Calculated properties

Task: estimate the r²SCAN result for As<sub>2</sub>Cu<sub>3</sub>KLi<sub>2</sub> [R-3m].
Answer: bulk modulus 27 GPa

Q: What does r²SCAN give for As<sub>2</sub>CdGeRb [P-1]?
A: The bulk modulus is 26 GPa.

Q: What does r²SCAN give for GaMnSi [I4mm]?
A: The bulk modulus is 182 GPa.

Task: estimate the r²SCAN result for BaCaAlF7 [P2/c].
Answer: bulk modulus 69 GPa

Task: estimate the r²SCAN result for N<sub>3</sub>Y<sub>2</sub>Zr [Immm].
Answer: bulk modulus 199 GPa

Task: estimate the r²SCAN result for L21 Co<sub>2</sub>SnTi.
Answer: bulk modulus 172 GPa

Task: estimate the r2SCAN+U result for Cu<sub>15</sub>Lu<sub>16</sub>MoO<sub>48</sub> [P-1].
Answer: bulk modulus 153 GPa

Q: What does r2SCAN+rVV10 give for AgCSO3F3 [R-3]?
A: The bulk modulus is 17 GPa.

Q: What does r²SCAN give for SrLaIn [P63/mmc]?
A: The bulk modulus is 35 GPa.

Q: What does r²SCAN give for Ag<sub>2</sub>F<sub>6</sub>Hf [P-62m]?
A: The bulk modulus is 89 GPa.

Q: What does r2SCAN+rVV10 give for Ga<sub>2</sub>O<sub>8</sub>V<sub>3</sub> [R-3m]?
A: The bulk modulus is 193 GPa.

Q: What does r²SCAN give for B<sub>2</sub>MgO<sub>6</sub>Zr [R-3]?
A: The bulk modulus is 149 GPa.

Task: estimate the r²SCAN result for BaPt [P6<sub>3</sub>/mmc].
Answer: bulk modulus 55 GPa

Task: estimate the r²SCAN result for Ni<sub>2</sub>Te<sub>2</sub>Y<sub>5</sub> [Cmcm].
Answer: bulk modulus 62 GPa

Q: What does PBEsol give for Ba2Bi [I4/mmm]?
A: The bulk modulus is 23 GPa.

Task: estimate the r2SCAN+rVV10 result for vacancy-ordered double perovskite Rb2PdBr6 [Fm-3m].
Answer: bulk modulus 19 GPa